formula & symmetry & case & method & remark & result \\
\hline
InGaZnO4 & P2/m & vacancy of Ga next to interstitial H, Ga and Zn ordered in rows, charge -1, spin 1/2, about C1 symmetry, nucleus: Zn with 4 O at 1.96 to 2.00 Å, 2.0 Å from the atom with the most spin & hybrid DFT (HSE06) & this charge is never the stable one & eQV_zz/h (⁶⁷Zn) 10.7 MHz; quadrupole asymmetry parameter 0.58; net unpaired spin inside the atomic Voronoi polyhedron 0.002 electrons; s-projected spin magnetization within the atom's PAW sphere -0.004 electrons; integrated p spin density inside the atomic PAW sphere -0.005 electrons; N_d↑ − N_d↓ in the atom's PAW sphere 0.011 electrons \\
α-cristobalite SiO2(101) with 4.9 single silanols per nm² & - & band of the symmetric C-H stretch of CH3 bonded to Ga (2 modes per cell) at the reacting site after the step O-H* + GaMe3 → O-GaMe2* + CH4, 1.6 nm² cell & r2SCAN+rVV10 & not checked against measurements; the product may have lower forms & infrared intensity per cell for polarization perpendicular to the surface 3.2 km/mol \\